Calculated properties

Calculations on neutral Sn_Au in tetragonal SrAu2ZnSn (space group I-4m2, tetragonal) (25-atom cell, μi = μi(pure element)) with PET-MAD-S 1.6 (machine-learned potential) yield a formation energy of 0.4 eV.
With DFT-HSE06, we obtain for neutral Si_Ge (site 2 of 8) in monoclinic SnGe4Si (space group Pm, monoclinic) (24-atom cell, μi = μi(pure element)) (remark: doubtful: it includes the strain energy of another functional's geometry) a formation energy of 0.0 eV.
With SevenNet-l3i5 (machine-learned potential), we obtain for neutral Ga_In (next to 4 As) in rhombohedral In2Ga5As6Sb (space group R3m, rhombohedral) (42-atom cell, μi = μi(pure element)) a formation energy of -0.4 eV.
Calculations on neutral V_La (14-fold site) in tetragonal La5Ag2In (space group I4/mcm, tetragonal) (32-atom cell, μi = μi(pure element)) with r2SCAN+D4 yield a formation energy of 1.3 eV.
With DFT (LDA), we obtain for neutral Ga_i in rhombohedral InGa4PSb4 (space group R3m, rhombohedral) (30-atom cell, μi = μi(pure element)) (remark: doubtful: it includes the strain energy of another functional's geometry) a formation energy of 1.3 eV.
Calculations on a neutral Li-on-In antisite in Li2InGaTe4 (space group I-4) (40-atom cell, from the pure elements) with DFT-HSE06 (remark: doubtful: it includes the strain energy of another functional's geometry) yield a formation energy of 1.9 eV.
Calculations on neutral V_Na in monoclinic NaGaAs (space group C2/m, monoclinic) (36-atom cell, μi = μi(pure element)) with DFT-r2SCAN yield a formation energy of 1.4 eV.
Calculations on neutral V_Pb (5-fold site) in monoclinic lead zirconate titanate 50/50 (space group Cm, monoclinic) (40-atom cell, μi = μi(pure element)) with DFT-HSE06 yield a formation energy of 4.2 eV.
With DFT-HSE06, we obtain for neutral V_Au in cubic ZrCo4Au (space group F-43m, cubic) (24-atom cell, μi = μi(pure element)) (remark: doubtful: it includes the strain energy of another functional's geometry) a formation energy of 2.7 eV.
Calculations on neutral V_Sn (site 2 of 2) in monoclinic PdAgCu4Sn2 (space group Pm, monoclinic) (32-atom cell, μi = μi(pure element)) with DFT-PBEsol yield a formation energy of 2.0 eV.
Calculations on neutral V_W in cubic W3Ag (space group Pm-3m, cubic) (32-atom simulation cell, W-rich chemical potentials) with DFT-HSE06 (remark: doubtful: it includes the strain energy of another functional's geometry) yield a formation energy of 2.5 eV.
With MACE-MPA-0 (machine-learned potential), we obtain for neutral V_Ge (site 2 of 2) in tetragonal SnGe5N8 (space group I-4, tetragonal) (28-atom cell, μi = μi(pure element)) a formation energy of 6.6 eV.
Calculations on neutral V_In in rhombohedral Ni3InSnS2 (space group R-3m, rhombohedral) (28-atom cell, μi = μi(pure element)) with DFT-PBEsol (remark: doubtful) yield a formation energy of 1.6 eV.
With DFT-PBEsol, we obtain for neutral V_Ba (13-fold site) in tetragonal Ba5Bi2O2 (space group P4/mmm, tetragonal) (36-atom cell, μi = μi(pure element)) (remark: doubtful) a formation energy of 3.1 eV.
Calculations on neutral V_Sc (next to 3 Rh, 1 Sc and 12 Zn) in monoclinic Sc3RhZn8 (space group Cm, monoclinic) (36-atom cell, μi = μi(pure element)) with DFT-HSE06 (remark: doubtful: it includes the strain energy of another functional's geometry) yield a formation energy of 3.3 eV.
Calculations on a neutral Ti interstitial in Ti2C (space group P-3m1) (27-atom cell, Ti-rich) with r2SCAN+rVV10 yield a formation energy of 4.0 eV.